Computed values

A 2D sheet of Sn₂NBr was studied in r²SCAN, where its electron affinity χ equals 4.68 eV.
Within r²SCAN, a 2D sheet of MoTe₂ (isotropic in-plane strain of +2.4%) is found to have an electron affinity χ of 4.25 eV.
A 2D sheet of InGaSSe was studied in r²SCAN, where its electron affinity χ equals 4.12 eV.
A 2D sheet of MoS₂ (ΔL/L0 = +1.6% along the in-plane direction orthogonal to a shortest lattice vector, other dimensions clamped) was studied in HSE06@PBE, where its electron affinity χ equals 3.84 eV.
Within optB88-vdW, a 2D sheet of SnHfS₄ is found to have an electron affinity χ of 6.34 eV.
Within HSE06, a 2D sheet of SnSSe is found to have an electron affinity χ of 4.91 eV.
Within r²SCAN, a sheet of HfZrSe3Te is found to have an electron affinity χ of 4.98 eV.
Within GGA-PBEsol, a 2D sheet of WSSe (isotropic in-plane strain of +1.5%) (remark: doubtful) is found to have an electron affinity χ of 4.25 eV.
Within GGA-PBEsol, a 2D sheet of ordered WS₀.₅Se₁.₅ (remark: doubtful) is found to have an electron affinity χ of 3.43 eV.
Within HSE06, a 2D sheet of VS₂ is found to have an electron affinity χ of 5.72 eV.
A 2D sheet of AlSe (+1.5% uniaxial strain along the shortest lattice vector, other dimensions fixed) was studied in LDA, where its electron affinity χ equals 3.59 eV.
A sheet of WSe2 was studied in GGA-PBEsol, where its electron affinity χ equals 3.46 eV.
Within HSE06, a 2D sheet of AuCl (isotropic in-plane strain of -0.5%) is found to have an electron affinity χ of 3.12 eV.
Within HSE06@PBE, a 2D sheet of ordered W₀.₅Mo₀.₅Te₂ (isotropic in-plane strain of +0.8%) is found to have an electron affinity χ of 3.30 eV.
A 2D sheet of WS₂ (isotropic in-plane strain of +4%) was studied in GGA-PBEsol, where its electron affinity χ equals 4.50 eV.
Within rSCAN, a 2D sheet of GeSc₂SeTe₃ (remark: doubtful) is found to have an electron affinity χ of 5.24 eV.